{"formula": "Al2B3N5", "sg": "C2", "case": "+3% biaxial strain in the (001) plane, other dimensions held", "xc": "GGA-PBEsol", "mean electron mass [m_e]": 0.40}
{"formula": "KLaSe6Zr2", "sg": "P4/mmm, no. 123", "case": "at a pressure of 6 GPa", "xc": "HSE", "remark": "doubtful: the step to a band edge, which was taken from another method's bands, may not hold here", "theoretical band gap [eV]": 0.2}
{"formula": "ReCl6", "sg": "R-3", "case": "at 2 GPa", "xc": "r²SCAN", "net moment [μB/atom]": 0.1}
{"formula": "BN2Sc", "sg": "P-3m1, no. 164", "xc": "DFT-LDA", "volume [Å³/atom]": 9}
{"formula": "MgNSbSi", "sg": "P3m1, no. 156", "case": "uniaxially strained by +1% along [0001]", "xc": "SevenNet-0+D3(BJ) (machine-learned potential)", "remark": "doubtful: it relaxed to a cell whose proportions differ from the given one's by over 8%; without LO-TO splitting", "top optical phonon [cm-1]": 825}
{"formula": "Zr4Nb2C3N3", "sg": "P-3m1", "case": "+2.4% uniaxial strain along [11-20]", "xc": "GGA-PBEsol", "lattice constant a [Å]": 3.222, "lattice constant c [Å]": 15.64, "density [g/cm³]": 7.322, "mean distance to the nearest neighbour [Å]": 2.252, "shortest distance from C to its first shell of neighbours [Å]": 2.212, "longest distance from C to its first shell of neighbours [Å]": 2.304}
{"formula": "ZnSiN2 (zinc silicon nitride)", "sg": "P3m1, no. 156", "xc": "GGA-PBEsol", "remark": "without LO-TO splitting", "top optical phonon [cm-1]": 1000}
{"formula": "AuGe2SbTe5", "sg": "P3m1, no. 156", "case": "-1% (0001) biaxial strain", "xc": "GGA-PBE", "lattice constant a [Å]": 4.208, "lattice constant c [Å]": 16.38, "density [g/cm³]": 7.283, "mean distance to the nearest neighbour [Å]": 2.942, "shortest distance from Au to its first shell of neighbours [Å]": 2.805, "longest distance from Au to its first shell of neighbours [Å]": 2.974}
{"formula": "vanadium dioxide(R)", "case": "+3% uniaxial deformation along [100], cell otherwise fixed", "xc": "GGA-PBEsol", "density of states within about 0.2 eV of the Fermi level [states/eV per atom]": 0.530, "spin polarisation near the Fermi level [%]": 84.97, "largest spin moment on one atom [μB]": 0.811, "energy relative to the unstrained cell [meV/atom]": 8.552, "uniaxial stress, positive in tension [GPa]": 9.437}
{"formula": "Hg3SeTe4Zn2", "sg": "Imm2, no. 44", "xc": "Stillinger-Weber (force field)", "remark": "without LO-TO splitting", "top optical phonon [cm-1]": 269}
{"formula": "Hf2PtS8Sn", "sg": "P2/m, no. 10", "case": "uniaxially strained by -2.4% along [100]", "xc": "PBE+D3(BJ)", "hole mass (harmonic mean over directions) [m_e]": 0.672, "energy relative to the unstrained cell [meV/atom]": 5.482, "uniaxial stress, positive in tension [GPa]": -3.412}
{"formula": "EuO6PbTi2", "sg": "I-42m, no. 121", "case": "cell parameters taken from BaEuTi2O6", "xc": "DFT-LDA", "density of states within about 0.2 eV of the Fermi level [states/eV per atom]": 0.591, "spin polarisation near the Fermi level [%]": 67.49, "largest spin moment on one atom [μB]": 6.472}
{"formula": "ZrS2 (zirconium disulfide)", "sg": "P21/c, no. 14", "case": "-0.8% (010) biaxial strain", "xc": "GFN1-xTB (tight binding)", "remark": "doubtful", "mean electron mass [m_e]": 2.93}
{"formula": "Cs2BaV4O12", "sg": "P4/mmm", "xc": "PBE+U", "energy of formation [eV/atom]": -2.6}
{"formula": "Ag2InSn", "sg": "Cmmm, no. 65", "case": "-2% (010) biaxial strain", "xc": "r²SCAN", "theoretical band gap [eV]": 0.0}
{"formula": "Pd2GeSi", "sg": "P4mm", "xc": "SevenNet-0 (machine-learned potential)", "volume [Å³/atom]": 15}
{"formula": "cubic perovskite RbMnF3", "sg": "Pm-3m", "case": "+2% uniaxial strain along [110]", "xc": "DFT-LDA", "net moment [μB/atom]": 0.0}
{"formula": "AgBeP", "sg": "P4/nmm", "xc": "GGA-PBE", "lowest optical phonon at the zone centre (negative if imaginary) [cm⁻¹]": -54.51}
{"formula": "BiOCl (bismuth oxychloride)", "sg": "Pnma, no. 62", "xc": "DFT-LDA", "theoretical band gap [eV]": 2.9, "observed": "BiOCl (P4/nmm): band gap 3.22 eV"}
{"formula": "Fe2NiPt", "sg": "Cmmm, no. 65", "xc": "PET-OMat-S (machine-learned potential)", "remark": "without LO-TO splitting", "top optical phonon [cm-1]": 270}
{"formula": "ordered CdS0.5Se0.5", "sg": "P3m1, no. 156", "xc": "GGA-PBE", "volume [Å³/atom]": 28}
{"formula": "GaAlN2", "sg": "Pmc21", "case": "-3% uniaxial strain along [010], other dimensions held", "xc": "PW91", "theoretical smallest direct gap [eV]": 3.179}
{"formula": "Co4Fe3Ni2Si3", "sg": "P-3m1, no. 164", "case": "-1% (0001) biaxial strain", "xc": "MACE-MPA-0 (machine-learned potential)", "energy relative to the unstrained cell [meV/atom]": 3.117, "mean in-plane stress, positive in tension [GPa]": -4.547}
{"formula": "Heusler Co2FeGe", "sg": "Fm-3m, no. 225", "xc": "GGA-PBEsol", "volume [Å³/atom]": 11}
{"formula": "chalcopyrite copper indium telluride", "xc": "r²SCAN", "theoretical smallest direct gap [eV]": 0.305, "observed": "band gap 0.96 eV (chalcopyrite, 300 K)"}
{"formula": "ordered Ta0.6Nb0.4C", "sg": "R-3m, no. 166", "case": "uniaxially strained by -1% along [11-20]", "xc": "GGA-PBEsol", "mean transverse strain [%]": 0.235}
{"formula": "WMo3Se4Te4", "sg": "Imm2", "xc": "HSE", "theoretical band gap [eV]": 1.2}
{"formula": "Al2CuNi", "sg": "P4/mmm, no. 123", "case": "+3% uniaxial deformation along [001], cell otherwise fixed", "xc": "PET-OMat-S (machine-learned potential)", "energy relative to the unstrained cell [meV/atom]": 5.274, "uniaxial stress, positive in tension [GPa]": 4.315}
{"formula": "Zr2GeSiO8", "sg": "Cmm2", "case": "on the lattice of Zr2TiSiO8", "xc": "GGA-PBE", "mean electron mass [m_e]": 0.71}
{"formula": "orthorhombic tridymite (silica)", "sg": "C2221, no. 20", "case": "uniaxially strained by -1.5% along [010]", "xc": "Vashishta (force field)", "energy relative to the unstrained cell [meV/atom]": 0.535, "uniaxial stress, positive in tension [GPa]": -0.765}
{"formula": "ordered Ge0.5Si0.5O2", "sg": "P21, no. 4", "case": "(001) in-plane biaxial strain of +1.5%, no out-of-plane cell relaxation", "xc": "GGA-PBEsol", "remark": "doubtful", "mean distance to the nearest neighbour [Å]": 1.678, "shortest distance from Ge to its first shell of neighbours [Å]": 1.759, "longest distance from Ge to its first shell of neighbours [Å]": 1.772}
{"formula": "SrC2N2S2", "sg": "C2/c", "case": "-1.6% uniaxial strain along [010]", "xc": "PET-OMat-S (machine-learned potential)", "energy relative to the unstrained cell [meV/atom]": 0.502, "uniaxial stress, positive in tension [GPa]": -0.452}